DFT results

* Ga2TeS2 (Cc), at 300 K: r2SCAN+rVV10 frequency below which heat is carried (50%) 32 cm-1, frequency below which heat is carried (90%) 67 cm-1
* K2AgP (Cmcm), at 300 K: r2SCAN+rVV10 lattice thermal conductivity 1.9 W/(m K), isotopically pure lattice thermal conductivity 1.9 W/(m K), lattice thermal conductivity in 100 nm grains 1.6 W/(m K), lattice thermal diffusivity 1.3 mm²/s, isochoric heat capacity 1.45 MJ/(m³ K), heat capacity weighted anharmonic linewidth percent of frequency 2.7